Calculated properties

Within DFT-r2SCAN, Ba4PdIn3 intermetallic [Pmm2] is found to have a heat of formation of -0.5 eV/atom.

NbSi23O48 [P1] was studied in DFT-r2SCAN, where its heat of formation equals -3.0 eV/atom.

Within DFT-r2SCAN, B19 WIr is found to have a heat of formation of -0.3 eV/atom.

MgPt6Al8 intermetallic [R-3] was studied in DFT-r2SCAN, where its heat of formation equals -1.1 eV/atom.